Calculated properties

According to r2SCAN, SrSc2O4 (Fd-3m) has a distance to the next valence band of 0.00 eV.